crystal; space group; system; theory; remark; ⁶⁷Zn HFC tensor eigenvalue of least magnitude [MHz]; intermediate-magnitude principal value of the ⁶⁷Zn hyperfine tensor [MHz]; largest-magnitude principal value of the ⁶⁷Zn hyperfine tensor [MHz]
wurtzite ZnO; P63mc; Li on Zn's site next to a vacancy of O, charge 0, spin 1/2, about Cs symmetry, nucleus: Zn with 3 O at 1.93 to 1.94 Å, 3.27 Å from the atom with the most spin; hybrid DFT (HSE06); "this charge is never the stable one; the isotropic part lacks core polarization"; 82.3; 82.5; 101